Simulation summary

EAM (force field) predicts that AlCu [P6̄m2] (+2.4% biaxial strain parallel to (0001), zero out-of-plane strain) (remark: doubtful: it relaxed to a cell whose proportions differ from the given one's by over 8%) has an energy relative to the unstrained cell of 11.62 meV/atom and a mean in-plane stress, positive in tension of 5.348 GPa.
r2SCAN predicts that AlCoN₂Ti₄ [P6̄m2] (pressurized to 4.5 GPa) has a change in volume of -2.288 %.